Relaxed structures from a DFT study of Cd on Ga's site at the threading edge (a-type) dislocation in GaN (P63mc)

They can include metastable forms and reference structures, such as a clean host or a free molecule. Learned potentials proposed many of the starting structures, and made any amorphous part.

The defect in the dipole's cell (CdGa339N340, net moment 1 μB), relaxed in r2SCAN:
680
Lattice="27.1075 0 -0.0001 1.6682 27.6389 -0.0003 0 0 10.3674" pbc="T T T"
Ga 19.457 0.19 0.004
Ga 22.816 0.202 0.002
Ga 16.063 0.336 0.003
Ga 26.22 0.366 0.004
Ga 2.521 0.547 0.003
Ga 12.67 0.524 0.002
Ga 5.919 0.699 0.002
Ga 9.281 0.692 0.002
Ga 17.823 2.948 -0.001
Ga 21.138 2.901 -0.001
Ga 24.462 2.954 -0.001
Ga 0.728 3.101 -0.001
Ga 4.146 3.296 0
Ga 7.608 3.466 0.001
Ga 25.652 16.919 -0.001
Ga 13.763 17.243 0
Ga 4.552 17.35 -0.001
Ga 7.634 17.415 -0.001
Ga 10.717 17.377 0
Ga 24.031 19.598 0.021
Ga 18.441 19.769 0.016
Ga 26.961 19.889 0.001
Ga 15.418 19.971 0.004
Ga 2.928 20.063 0.001
Ga 12.329 20.108 0.002
Ga 6.055 20.158 0.001
Ga 9.199 20.173 0.001
Ga 24.87 22.489 0.037
Ga 17.367 22.62 0.013
Ga 28.182 22.7 0.012
Ga 4.353 22.845 0.001
Ga 14.108 22.791 0.002
Ga 7.61 22.91 0
Ga 10.857 22.891 0
Ga 22.828 25.054 0.02
Ga 19.31 25.23 0.014
Ga 26.279 25.265 0.012
Ga 2.572 25.45 0.003
Ga 15.926 25.399 0.004
Ga 5.933 25.59 0.001
Ga 9.255 25.632 0.001
Ga 12.574 25.563 0.001
Ga 21.271 19.236 0.119
Ga 20.507 22.53 0.099
N 18.032 8.443 1.947
N 21.16 8.385 1.946
N 24.296 8.418 1.946
N 27.407 8.543 1.945
N 14.941 8.586 1.945
N 3.332 8.763 1.937
N 11.926 8.801 1.936
N 6.153 9.168 1.889
N 9.112 9.191 1.887
N 19.639 11.193 1.938
N 22.703 11.171 1.937
N 16.606 11.337 1.94
N 25.755 11.273 1.937
N 1.649 11.489 1.937
N 13.616 11.549 1.938
N 4.581 11.798 1.922
N 10.685 11.829 1.922
N 7.631 11.933 1.917
N 21.175 13.933 1.926
N 24.205 13.989 1.926
N 18.171 14.078 1.933
N 27.191 14.217 1.934
N 15.196 14.308 1.938
N 3.05 14.487 1.933
N 12.221 14.532 1.935
N 6.092 14.642 1.931
N 9.175 14.655 1.932
N 22.678 16.663 1.905
N 19.712 16.788 1.92
N 25.645 16.923 1.932
N 16.767 17.064 1.938
N 1.504 17.202 1.936
N 13.773 17.264 1.94
N 4.547 17.363 1.939
N 7.634 17.425 1.94
N 10.724 17.391 1.94
N 21.264 19.526 1.917
N 24.046 19.565 1.897
N 18.421 19.806 1.938
N 26.975 19.909 1.936
N 15.41 19.989 1.943
N 2.933 20.068 1.943
N 12.328 20.116 1.946
N 6.057 20.159 1.946
N 9.199 20.175 1.947
N 24.904 22.523 1.948
N 19.452 0.164 1.971
N 22.805 0.175 1.97
N 16.068 0.303 1.968
N 26.22 0.338 1.966
N 2.519 0.513 1.966
N 12.675 0.491 1.967
N 5.919 0.676 1.971
N 9.283 0.67 1.971
N 17.822 2.926 1.963
N 21.135 2.883 1.963
N 24.458 2.929 1.963
N 0.729 3.072 1.964
N 14.468 3.066 1.964
N 4.146 3.262 1.969
N 11.066 3.265 1.969
N 7.609 3.455 1.982
N 19.52 5.63 1.957
N 22.774 5.624 1.956
N 16.257 5.714 1.958
N 26.05 5.697 1.958
N 2.271 5.855 1.962
N 12.948 5.876 1.962
N 5.689 6.125 1.974
N 9.54 6.149 1.973
N 20.679 22.434 1.953
N 17.398 22.597 1.966
N 28.178 22.684 1.965
N 4.352 22.83 1.957
N 14.112 22.778 1.958
N 7.61 22.898 1.956
N 10.858 22.881 1.957
N 22.792 25.024 1.984
N 19.328 25.188 1.975
N 26.286 25.255 1.972
N 2.573 25.421 1.963
N 15.935 25.367 1.966
N 12.578 25.541 1.964
N 5.933 25.567 1.963
N 9.256 25.613 1.964
Cd 22.844 21.453 2.451
Ga 19.472 2.019 2.593
Ga 22.802 2.028 2.593
Ga 16.115 2.146 2.594
Ga 26.178 2.171 2.595
Ga 2.474 2.349 2.597
Ga 12.727 2.334 2.595
Ga 5.904 2.532 2.599
Ga 9.307 2.53 2.599
Ga 21.145 4.727 2.592
Ga 17.869 4.771 2.591
Ga 24.427 4.771 2.591
Ga 0.643 4.904 2.593
Ga 14.563 4.905 2.591
Ga 4.035 5.096 2.598
Ga 11.182 5.105 2.596
Ga 7.603 5.319 2.635
Ga 19.578 7.472 2.592
Ga 22.738 7.465 2.591
Ga 25.894 7.535 2.592
Ga 16.436 7.554 2.592
Ga 1.905 7.677 2.594
Ga 13.341 7.7 2.593
Ga 4.928 7.887 2.594
Ga 10.336 7.909 2.592
Ga 21.166 10.219 2.59
Ga 18.082 10.28 2.591
Ga 24.259 10.252 2.59
Ga 15.042 10.429 2.591
Ga 27.322 10.381 2.59
Ga 3.22 10.602 2.588
Ga 12.051 10.641 2.587
Ga 6.136 10.96 2.587
Ga 9.135 10.978 2.586
Ga 19.639 13.017 2.588
Ga 22.707 12.994 2.585
Ga 25.758 13.102 2.586
Ga 16.619 13.173 2.588
Ga 1.645 13.329 2.586
Ga 13.637 13.392 2.587
Ga 4.609 13.61 2.589
Ga 10.667 13.639 2.589
Ga 7.636 13.731 2.589
Ga 21.172 15.74 2.58
Ga 24.228 15.805 2.576
Ga 18.167 15.905 2.584
Ga 27.202 16.054 2.584
Ga 15.207 16.151 2.588
Ga 3.066 16.315 2.588
Ga 12.213 16.358 2.59
Ga 6.103 16.459 2.59
Ga 9.17 16.472 2.591
Ga 22.69 18.468 2.553
Ga 19.776 18.612 2.574
Ga 25.572 18.771 2.578
Ga 16.854 18.906 2.589
Ga 1.438 19.04 2.587
Ga 13.831 19.098 2.591
Ga 4.514 19.191 2.59
Ga 10.747 19.219 2.591
Ga 7.63 19.252 2.59
Ga 19.006 21.575 2.596
Ga 26.549 21.712 2.576
Ga 15.698 21.805 2.588
Ga 2.746 21.891 2.586
Ga 12.454 21.944 2.588
Ga 5.996 21.988 2.588
Ga 9.226 22.006 2.589
Ga 21.008 24.227 2.596
Ga 24.625 24.285 2.589
Ga 17.579 24.428 2.59
Ga 28.026 24.506 2.587
Ga 14.212 24.612 2.59
Ga 4.284 24.66 2.59
Ga 7.602 24.734 2.591
Ga 10.898 24.717 2.591
Ga 22.8 26.906 2.592
Ga 19.396 27.026 2.599
Ga 26.221 27.076 2.596
Ga 15.998 27.206 2.594
Ga 2.521 27.251 2.594
Ga 5.915 27.408 2.593
Ga 12.612 27.386 2.593
Ga 9.266 27.459 2.594
Ga 7.638 8.45 2.717
N 21.145 4.739 4.55
N 17.872 4.783 4.55
N 24.426 4.789 4.549
N 16.445 7.547 4.537
N 19.58 7.47 4.539
N 22.737 7.466 4.539
N 25.887 7.535 4.537
N 1.887 7.669 4.532
N 13.363 7.685 4.532
N 4.894 7.863 4.523
N 10.374 7.88 4.521
N 7.642 8.155 4.51
N 21.165 10.21 4.532
N 24.263 10.243 4.531
N 18.077 10.266 4.533
N 15.036 10.408 4.532
N 27.329 10.367 4.531
N 3.228 10.584 4.527
N 12.044 10.619 4.527
N 6.152 10.916 4.505
N 9.122 10.936 4.503
N 19.631 13.001 4.525
N 22.71 12.98 4.523
N 16.603 13.15 4.528
N 25.77 13.087 4.524
N 1.657 13.314 4.528
N 13.622 13.368 4.53
N 4.625 13.587 4.521
N 10.653 13.615 4.521
N 7.637 13.71 4.517
N 21.168 15.72 4.511
N 24.234 15.788 4.509
N 18.147 15.875 4.52
N 15.196 16.128 4.531
N 27.196 16.052 4.525
N 3.073 16.297 4.528
N 12.203 16.339 4.531
N 6.107 16.445 4.528
N 9.166 16.458 4.529
N 22.664 18.436 4.475
N 19.733 18.551 4.495
N 25.516 18.792 4.522
N 16.858 18.883 4.53
N 1.421 19.026 4.534
N 13.834 19.084 4.537
N 4.508 19.184 4.537
N 7.628 19.246 4.537
N 10.747 19.211 4.538
N 2.729 21.899 4.547
N 12.465 21.948 4.548
N 5.992 21.996 4.546
N 9.229 22.012 4.547
N 19.47 2.037 4.558
N 22.805 2.053 4.557
N 16.12 2.158 4.558
N 26.177 2.199 4.556
N 2.474 2.382 4.559
N 12.729 2.359 4.56
N 5.907 2.556 4.569
N 9.307 2.551 4.569
N 0.637 4.926 4.551
N 14.571 4.918 4.551
N 4.031 5.123 4.561
N 11.189 5.127 4.56
N 7.609 5.329 4.594
N 19.077 21.557 4.559
N 26.511 21.722 4.554
N 15.728 21.807 4.552
N 21.07 24.2 4.573
N 24.586 24.341 4.567
N 17.6 24.441 4.558
N 28.018 24.538 4.554
N 14.221 24.63 4.555
N 4.282 24.683 4.553
N 10.902 24.733 4.553
N 7.603 24.752 4.553
N 22.799 26.938 4.567
N 19.41 27.018 4.567
N 26.215 27.102 4.562
N 16.003 27.227 4.559
N 2.521 27.284 4.557
N 5.918 27.435 4.559
N 12.613 27.408 4.56
N 9.267 27.48 4.56
N 22.98 21.482 4.805
Ga 19.456 0.186 5.185
Ga 22.814 0.205 5.185
Ga 16.076 0.315 5.184
Ga 26.218 0.364 5.187
Ga 2.519 0.545 5.186
Ga 12.675 0.518 5.185
Ga 5.918 0.697 5.185
Ga 9.283 0.69 5.185
Ga 17.823 2.946 5.182
Ga 21.137 2.901 5.183
Ga 24.462 2.955 5.183
Ga 0.728 3.1 5.183
Ga 14.471 3.087 5.182
Ga 4.145 3.295 5.183
Ga 11.066 3.296 5.182
Ga 7.608 3.465 5.184
Ga 19.522 5.639 5.18
Ga 22.774 5.635 5.18
Ga 16.262 5.722 5.178
Ga 26.047 5.711 5.178
Ga 2.263 5.869 5.175
Ga 12.956 5.884 5.173
Ga 5.689 6.152 5.172
Ga 9.535 6.178 5.169
Ga 18.034 8.435 5.181
Ga 21.161 8.382 5.181
Ga 24.295 8.414 5.181
Ga 27.403 8.535 5.181
Ga 14.946 8.57 5.181
Ga 3.324 8.745 5.181
Ga 11.936 8.777 5.179
Ga 6.187 9.113 5.16
Ga 9.084 9.135 5.158
Ga 19.635 11.18 5.182
Ga 22.707 11.161 5.18
Ga 16.598 11.317 5.181
Ga 25.763 11.263 5.18
Ga 1.657 11.475 5.178
Ga 13.607 11.525 5.179
Ga 4.601 11.772 5.175
Ga 10.666 11.8 5.175
Ga 7.632 11.909 5.173
Ga 21.177 13.919 5.179
Ga 24.215 13.982 5.177
Ga 18.158 14.052 5.18
Ga 27.198 14.214 5.176
Ga 15.181 14.283 5.179
Ga 3.065 14.468 5.179
Ga 12.204 14.509 5.18
Ga 6.099 14.627 5.179
Ga 9.168 14.639 5.179
Ga 19.701 16.741 5.179
Ga 22.691 16.657 5.171
Ga 16.759 17.039 5.18
Ga 25.622 16.951 5.164
Ga 1.502 17.189 5.18
Ga 13.764 17.244 5.183
Ga 4.547 17.352 5.182
Ga 7.631 17.416 5.182
Ga 10.717 17.378 5.183
Ga 23.916 19.698 5.151
Ga 18.446 19.779 5.176
Ga 26.921 19.903 5.177
Ga 15.425 19.973 5.185
Ga 2.909 20.063 5.182
Ga 12.331 20.109 5.185
Ga 6.048 20.158 5.183
Ga 9.197 20.173 5.184
Ga 21.047 22.314 5.19
Ga 24.716 22.495 5.172
Ga 17.459 22.6 5.175
Ga 28.133 22.698 5.168
Ga 4.337 22.842 5.18
Ga 14.129 22.787 5.181
Ga 7.606 22.909 5.183
Ga 10.861 22.89 5.183
Ga 22.815 25.069 5.184
Ga 19.366 25.154 5.183
Ga 26.27 25.258 5.187
Ga 2.566 25.445 5.185
Ga 15.945 25.384 5.184
Ga 5.931 25.587 5.184
Ga 9.256 25.63 5.184
Ga 12.579 25.559 5.184
Ga 21.241 19.288 5.299
N 26.217 0.331 7.15
N 2.52 0.514 7.149
N 17.824 2.923 7.147
N 21.135 2.879 7.146
N 24.457 2.927 7.147
N 0.728 3.07 7.147
N 14.471 3.062 7.147
N 19.52 5.629 7.14
N 22.773 5.624 7.14
N 16.258 5.713 7.142
N 26.049 5.697 7.142
N 2.27 5.855 7.146
N 12.95 5.875 7.146
N 18.032 8.444 7.131
N 21.16 8.386 7.13
N 24.295 8.419 7.13
N 27.406 8.545 7.128
N 14.942 8.586 7.129
N 3.331 8.763 7.121
N 11.927 8.8 7.119
N 6.153 9.168 7.073
N 9.112 9.191 7.07
N 19.64 11.197 7.122
N 22.703 11.175 7.12
N 16.607 11.338 7.124
N 25.753 11.277 7.12
N 1.648 11.49 7.119
N 13.617 11.548 7.121
N 4.58 11.798 7.106
N 10.685 11.828 7.105
N 7.631 11.933 7.101
N 21.178 13.946 7.11
N 24.2 14.003 7.11
N 18.173 14.082 7.117
N 27.187 14.219 7.115
N 15.196 14.306 7.122
N 3.048 14.486 7.116
N 12.221 14.531 7.118
N 6.092 14.641 7.115
N 9.175 14.655 7.115
N 22.678 16.709 7.09
N 19.715 16.801 7.105
N 25.639 16.925 7.099
N 16.765 17.061 7.121
N 1.501 17.2 7.12
N 13.771 17.263 7.124
N 4.545 17.363 7.122
N 7.633 17.424 7.123
N 10.723 17.39 7.124
N 21.241 19.592 7.112
N 24.061 19.594 7.076
N 18.399 19.795 7.112
N 26.981 19.906 7.116
N 15.403 19.986 7.126
N 2.936 20.07 7.125
N 12.324 20.116 7.129
N 6.058 20.16 7.128
N 9.199 20.175 7.13
N 20.544 22.473 7.072
N 24.932 22.501 7.132
N 17.37 22.603 7.136
N 28.209 22.699 7.125
N 4.361 22.833 7.136
N 14.104 22.781 7.138
N 7.612 22.899 7.138
N 10.856 22.882 7.139
N 2.575 25.423 7.146
N 15.936 25.366 7.148
N 12.578 25.542 7.147
N 5.934 25.568 7.146
N 9.257 25.613 7.147
N 19.456 0.156 7.155
N 22.805 0.169 7.155
N 16.075 0.29 7.15
N 12.677 0.49 7.15
N 5.919 0.677 7.154
N 9.284 0.67 7.155
N 4.146 3.262 7.152
N 11.067 3.265 7.152
N 7.609 3.455 7.166
N 5.689 6.125 7.158
N 9.541 6.149 7.156
N 22.798 25.011 7.168
N 19.345 25.149 7.155
N 26.278 25.233 7.152
Ga 22.65 18.512 7.747
Ga 18.917 21.562 7.737
Ga 19.473 2.015 7.777
Ga 22.802 2.025 7.777
Ga 16.118 2.14 7.775
Ga 26.177 2.167 7.778
Ga 2.474 2.35 7.78
Ga 12.728 2.333 7.778
Ga 5.904 2.533 7.783
Ga 9.308 2.53 7.782
Ga 21.145 4.725 7.775
Ga 17.87 4.77 7.775
Ga 24.427 4.77 7.775
Ga 0.642 4.903 7.776
Ga 14.564 4.903 7.774
Ga 4.035 5.096 7.782
Ga 11.183 5.105 7.779
Ga 7.603 5.319 7.819
Ga 19.578 7.472 7.775
Ga 22.738 7.465 7.775
Ga 25.894 7.535 7.776
Ga 16.437 7.554 7.776
Ga 1.904 7.677 7.777
Ga 13.342 7.7 7.776
Ga 4.927 7.887 7.778
Ga 10.336 7.909 7.776
Ga 21.167 10.22 7.774
Ga 18.083 10.281 7.775
Ga 24.258 10.254 7.774
Ga 15.043 10.429 7.775
Ga 27.321 10.383 7.774
Ga 3.219 10.602 7.771
Ga 12.051 10.64 7.771
Ga 6.136 10.96 7.771
Ga 9.135 10.978 7.77
Ga 19.642 13.023 7.771
Ga 22.706 12.998 7.769
Ga 25.754 13.107 7.769
Ga 16.62 13.175 7.772
Ga 1.643 13.329 7.769
Ga 13.637 13.391 7.771
Ga 4.608 13.61 7.772
Ga 10.666 13.638 7.773
Ga 7.636 13.731 7.772
Ga 21.177 15.755 7.763
Ga 24.22 15.818 7.762
Ga 18.169 15.909 7.767
Ga 15.205 16.148 7.771
Ga 27.199 16.051 7.766
Ga 3.066 16.313 7.773
Ga 12.212 16.356 7.774
Ga 6.102 16.459 7.774
Ga 9.169 16.472 7.774
Ga 19.766 18.626 7.756
Ga 25.613 18.734 7.762
Ga 16.841 18.899 7.773
Ga 1.453 19.034 7.773
Ga 13.825 19.096 7.774
Ga 4.518 19.19 7.773
Ga 10.745 19.218 7.774
Ga 7.63 19.251 7.774
Ga 26.678 21.713 7.771
Ga 15.677 21.804 7.761
Ga 2.77 21.892 7.769
Ga 12.448 21.944 7.77
Ga 6.001 21.989 7.771
Ga 9.226 22.006 7.772
Ga 21.034 24.231 7.789
Ga 24.624 24.303 7.793
Ga 17.571 24.425 7.769
Ga 28.037 24.514 7.776
Ga 14.21 24.613 7.772
Ga 4.288 24.663 7.774
Ga 7.603 24.735 7.774
Ga 10.897 24.718 7.774
Ga 22.801 26.904 7.78
Ga 19.403 27.014 7.769
Ga 26.22 27.068 7.779
Ga 15.998 27.205 7.775
Ga 2.523 27.253 7.778
Ga 5.916 27.409 7.777
Ga 12.612 27.386 7.776
Ga 9.266 27.46 7.777
Ga 7.638 8.45 7.901
Ga 23.743 21.246 7.91
N 22.698 18.424 9.648
N 19.471 2.038 9.741
N 22.804 2.05 9.741
N 16.116 2.17 9.739
N 26.178 2.201 9.739
N 2.475 2.384 9.743
N 12.727 2.364 9.743
N 21.145 4.739 9.733
N 17.872 4.784 9.733
N 24.425 4.788 9.733
N 0.637 4.927 9.734
N 14.57 4.922 9.734
N 4.031 5.123 9.744
N 11.188 5.129 9.743
N 16.446 7.548 9.721
N 19.58 7.47 9.723
N 22.737 7.465 9.722
N 25.887 7.534 9.72
N 1.888 7.668 9.716
N 13.363 7.687 9.716
N 4.896 7.862 9.706
N 10.374 7.881 9.704
N 7.643 8.154 9.694
N 21.165 10.21 9.716
N 24.263 10.242 9.715
N 18.078 10.267 9.716
N 15.037 10.408 9.716
N 27.33 10.364 9.714
N 3.231 10.581 9.71
N 12.044 10.62 9.711
N 6.154 10.915 9.688
N 9.122 10.936 9.687
N 19.631 13.002 9.708
N 22.711 12.98 9.706
N 25.774 13.082 9.706
N 16.604 13.151 9.712
N 1.664 13.305 9.71
N 13.623 13.368 9.714
N 4.628 13.584 9.704
N 10.653 13.615 9.705
N 7.639 13.709 9.701
N 21.171 15.722 9.692
N 24.247 15.78 9.691
N 18.148 15.878 9.702
N 27.216 16.029 9.706
N 15.196 16.128 9.715
N 3.083 16.292 9.711
N 12.203 16.338 9.714
N 6.111 16.444 9.711
N 9.167 16.457 9.712
N 19.737 18.564 9.677
N 25.599 18.728 9.686
N 16.857 18.887 9.716
N 1.454 19.016 9.715
N 13.831 19.083 9.721
N 4.522 19.182 9.719
N 7.633 19.245 9.72
N 10.747 19.21 9.721
N 23.453 21.339 9.739
N 18.964 21.584 9.717
N 26.628 21.714 9.725
N 15.694 21.808 9.73
N 2.761 21.9 9.73
N 12.456 21.948 9.731
N 6.002 21.996 9.73
N 9.23 22.012 9.73
N 21.014 24.24 9.747
N 24.605 24.339 9.748
N 17.577 24.454 9.742
N 28.03 24.538 9.741
N 14.213 24.632 9.738
N 4.288 24.686 9.737
N 10.899 24.734 9.737
N 7.605 24.753 9.736
N 19.397 27.052 9.738
N 26.22 27.105 9.742
N 15.996 27.237 9.741
N 2.524 27.287 9.741
N 5.919 27.437 9.743
N 12.61 27.411 9.743
N 9.267 27.482 9.743
N 5.907 2.557 9.752
N 9.307 2.552 9.752
N 7.608 5.329 9.777
N 22.796 26.925 9.752
Ga 6.187 9.112 10.344
Ga 9.084 9.135 10.342
Ga 14.468 3.094 10.366
Ga 11.064 3.299 10.365
Ga 19.523 5.639 10.364
Ga 22.774 5.635 10.364
Ga 16.262 5.723 10.361
Ga 26.047 5.71 10.362
Ga 2.264 5.868 10.358
Ga 12.955 5.886 10.356
Ga 5.689 6.152 10.355
Ga 9.534 6.179 10.352
Ga 18.034 8.436 10.365
Ga 21.161 8.382 10.365
Ga 24.295 8.413 10.364
Ga 27.403 8.533 10.365
Ga 14.946 8.571 10.365
Ga 3.325 8.744 10.364
Ga 11.936 8.778 10.363
Ga 19.636 11.181 10.365
Ga 22.707 11.16 10.364
Ga 16.598 11.317 10.365
Ga 25.765 11.259 10.364
Ga 1.66 11.47 10.362
Ga 13.608 11.525 10.363
Ga 4.602 11.77 10.358
Ga 10.667 11.8 10.359
Ga 7.632 11.909 10.357
Ga 21.177 13.919 10.362
Ga 24.219 13.974 10.361
Ga 18.159 14.053 10.364
Ga 27.206 14.2 10.362
Ga 15.181 14.283 10.363
Ga 3.068 14.464 10.363
Ga 12.204 14.508 10.364
Ga 6.1 14.626 10.363
Ga 9.169 14.639 10.363
Ga 22.702 16.644 10.357
Ga 19.702 16.741 10.363
Ga 16.758 17.039 10.365
Ga 1.513 17.181 10.364
